Computed values

When CdAs2 (I4122) is measured, the density is 5.88 g/cm³ (tetragonal). r2SCAN meta-GGA predicts that CdAs2 (space group I4122) has a crystallographic density D_x of 5.71 g/cm3, an energy relative to competing phases of -31 meV per atom and a cohesive energy (E_coh) of 2.42 eV atom⁻¹. rev-vdW-DF2 predicts that monoclinic YPI (space group C2/m, monoclinic) has a crystallographic density D_x of 4.37 g/cm3 and a DOS at the Fermi level of 0.161 per eV per atom. r²SCAN+rVV10 predicts that cubic Sr4GeP4 (space group P-43n, cubic) has a crystallographic density D_x of 3.73 g/cm3, an energy relative to competing phases of -33 meV per atom and a cohesive energy (E_coh) of 4.06 eV atom⁻¹. r2SCAN meta-GGA gives α-NaFeO2-type SrHfN2 (space group R-3m, rhombohedral) a crystallographic density D_x of 8.56 g/cm3, an energy relative to competing phases of 17 meV per atom and a cohesive energy (E_coh) of 6.03 eV atom⁻¹. r2SCAN meta-GGA predicts that rhombohedral Li4NBr (space group R-3m, rhombohedral) has a crystallographic density D_x of 2.45 g/cm3 and an energy relative to competing phases of 12 meV per atom. r²SCAN+rVV10 gives PtPI (space group F-43m) a crystallographic density D_x of 7.08 g/cm3, an energy relative to competing phases of 203 meV per atom and a cohesive energy (E_coh) of 3.99 eV atom⁻¹. r2SCAN meta-GGA gives orthorhombic CaAuCd (space group Pnma, orthorhombic) a crystallographic density D_x of 8.23 g/cm3, an energy relative to competing phases of -38 meV per atom, a cohesive energy (E_coh) of 2.87 eV atom⁻¹ and a DOS at the Fermi level of 0.43 per eV per atom. r²SCAN+rVV10 gives hexagonal ThBeSi (space group P6_3/mmc, hexagonal) a crystallographic density D_x of 7.85 g/cm3, an energy relative to competing phases of 5 meV per atom, a cohesive energy (E_coh) of 5.70 eV atom⁻¹ and a DOS at the Fermi level of 0.17 per eV per atom. r2SCAN meta-GGA gives orthorhombic beryllium carbonate (space group Cmc2_1, orthorhombic) a crystallographic density D_x of 2.24 g/cm3, an energy relative to competing phases of 193 meV per atom and a cohesive energy (E_coh) of 5.85 eV atom⁻¹. r2SCAN meta-GGA predicts that rhombohedral PdAgH2 (space group R-3m, rhombohedral) has a crystallographic density D_x of 8.87 g/cm3, a cohesive energy (E_coh) of 2.89 eV atom⁻¹ and a DOS at the Fermi level of 0.131 per eV per atom. r2SCAN meta-GGA gives orthorhombic Zr2SeS2 (space group Immm, orthorhombic) a crystallographic density D_x of 5.02 g/cm3, an energy relative to competing phases of 58 meV per atom, a cohesive energy (E_coh) of 5.68 eV atom⁻¹ and a DOS at the Fermi level of 0.43 per eV per atom. As measured, SeO3 (P-421c) has a density of 3.44 g/cm³. r2SCAN meta-GGA predicts that rhombohedral selenium(VI) oxide (space group R-3c, rhombohedral) has a crystallographic density D_x of 5.54 g/cm3, an energy relative to competing phases of 350 meV per atom and a cohesive energy (E_coh) of 2.95 eV atom⁻¹. r²SCAN+rVV10 predicts that orthorhombic Ca4BiBr5 (space group Cmmm, orthorhombic) has a crystallographic density D_x of 3.88 g/cm3 and a cohesive energy (E_coh) of 3.84 eV atom⁻¹. r2SCAN meta-GGA gives hexagonal NaSr2Cu2I2 (space group P-6m2, hexagonal) a crystallographic density D_x of 4.48 g/cm3, an energy relative to competing phases of 24 meV per atom, a cohesive energy (E_coh) of 3.02 eV atom⁻¹ and a DOS at the Fermi level of 0.31 per eV per atom. r2SCAN meta-GGA predicts that ZrCuGeP (space group P4/nmm) has a crystallographic density D_x of 6.83 g/cm3, an energy relative to competing phases of 22 meV per atom, a cohesive energy (E_coh) of 4.97 eV atom⁻¹ and a DOS at the Fermi level of 0.12 per eV per atom. optB86b-vdW gives orthorhombic NaW2O2Br6 (space group Immm, orthorhombic) a crystallographic density D_x of 5.83 g/cm3, an energy relative to competing phases of -40 meV per atom and a DOS at the Fermi level of 0.17 per eV per atom. r²SCAN+rVV10 predicts that orthorhombic SrSnGeSe3S (space group Ama2, orthorhombic) has a crystallographic density D_x of 4.84 g/cm3, an energy relative to competing phases of 8 meV per atom and a cohesive energy (E_coh) of 3.94 eV atom⁻¹. r2SCAN meta-GGA gives LiBH3 (space group C2/m) a crystallographic density D_x of 0.95 g/cm3, an energy relative to competing phases of 10 meV per atom and a cohesive energy (E_coh) of 3.33 eV atom⁻¹. vdW-DF-cx gives orthorhombic Tl2BiF5 (space group Fmm2, orthorhombic) a crystallographic density D_x of 7.43 g/cm3 and an energy relative to competing phases of 57 meV per atom. r2SCAN meta-GGA gives orthorhombic Ti2VRe6Al3 (space group Immm, orthorhombic) a crystallographic density D_x of 12.92 g/cm3, a cohesive energy (E_coh) of 6.09 eV atom⁻¹ and a DOS at the Fermi level of 0.857 per eV per atom. r2SCAN meta-GGA predicts that hexagonal YNbB4 (space group P6/mmm, hexagonal) has a crystallographic density D_x of 5.98 g/cm3, a cohesive energy (E_coh) of 6.68 eV atom⁻¹ and a DOS at the Fermi level of 0.161 per eV per atom. r2SCAN meta-GGA predicts that cubic KInAl2O4 (space group P2_13, cubic) has a crystallographic density D_x of 3.71 g/cm3 and a cohesive energy (E_coh) of 5.22 eV atom⁻¹. r2SCAN meta-GGA predicts that hexagonal SrMg2Pd3 (space group P6/mmm, hexagonal) has a crystallographic density D_x of 6.32 g/cm3, an energy relative to competing phases of 74 meV per atom, a cohesive energy (E_coh) of 3.53 eV atom⁻¹ and a DOS at the Fermi level of 0.33 per eV per atom. In the lab, KVO3 (Pbcm) shows a density of 2.848 g/cm³ (orthorhombic, calculated from measured cell, X-ray density). r2SCAN meta-GGA gives orthorhombic potassium vanadium trioxide (space group Pbcm, orthorhombic) a crystallographic density D_x of 2.93 g/cm3, an energy relative to competing phases of -19 meV per atom and a cohesive energy (E_coh) of 5.35 eV atom⁻¹.